DFT results

With r²SCAN, from the optical spectrum, we obtain for Lu5SbTe4 (space group R-3m) a plasma energy of the free electrons of 5.18 eV.